First-principles data

| compound | space group | functional | result |
|---|---|---|---|
| Hf5MoFe4 | P4/mmm | PET-OMat-S (machine-learned potential) | elastic constant C44 59.70 GPa; Poisson's ratio (Hill average) 0.309; longitudinal speed of sound in a polycrystal 4.582 km/s; transverse speed of sound in a polycrystal 2.408 km/s; elastic Debye temperature 318.2 K |
| Sc2AsSb | R-3m | PET-OMat-S (machine-learned potential) | elastic constant C44 55.21 GPa; Poisson's ratio (Hill average) 0.277; longitudinal speed of sound in a polycrystal 4.913 km/s; transverse speed of sound in a polycrystal 2.731 km/s; elastic Debye temperature 318.4 K |
| Sr3Ni3Ga4 | R3m | PET-OMat-S (machine-learned potential) | elastic constant C44 27.22 GPa; Poisson's ratio (Hill average) 0.310; longitudinal speed of sound in a polycrystal 4.034 km/s; transverse speed of sound in a polycrystal 2.117 km/s; elastic Debye temperature 252.1 K |
| Ba2LiAg3Ge4 | P-4m2 | PET-OMat-S (machine-learned potential) | elastic constant C44 24.65 GPa; highest zone-centre vibration of the computed cell 302.6 cm⁻¹; Poisson's ratio (Hill average) 0.313; longitudinal speed of sound in a polycrystal 3.543 km/s; transverse speed of sound in a polycrystal 1.847 km/s; elastic Debye temperature 214.1 K |